Computed values

Au1 Cu1 Ni2 in P4/mmm, #123 was studied in EAM (force field), where its elastic tensor component C44 equals 63.86 GPa, its isotropic Poisson ratio (VRH) equals 0.353, its longitudinal wave speed cL in a polycrystal equals 3.793 km/s, its polycrystalline shear wave velocity equals 1.808 km/s and its Debye characteristic temperature from elastic data equals 260.1 K. Mg3Zn2Se5 in C2/m was studied in MS0, where its enthalpy of formation equals -0.92 eV per atom. Within MS1, Au4 Ga1 La2 Sn1 Zn2 in C222, #21 is found to have a volume of 21.4 Å³ per atom. Within r2SCAN+D3(BJ)-ATM+SOC, TaW2Mo in Immm is found to have a volume of 16.2 Å³ per atom. Within LDA, Al2 B1 in P-3m1, #164 (remark: without LO-TO splitting) is found to have a highest-frequency Γ mode without LO–TO splitting of 613 cm^-1. Mg1 Se5 Zn4 in I-4m2, #119 was studied in HSE06 (remark: without LO-TO splitting), where its highest-frequency Γ mode without LO–TO splitting equals 336 cm^-1. Within r2SCAN, Hg3 Se4 Zn1 in Amm2, #38 is found to have an ω_max(Γ) of the simulation cell of 193.2 cm^-1 and an enthalpy of mixing ΔH_mix from the P42/mnm end members HgSe and ZnSe of 19.46 meV atom⁻¹. LaCo in Cmcm was studied in HSE06, where its density of states N(E) averaged over approximately EF ± 0.4 eV equals 0.592 states/eV per atom, its spin polarization near EF equals 1.15 % and its largest atomic spin magnetic moment equals 1.750 μ_B.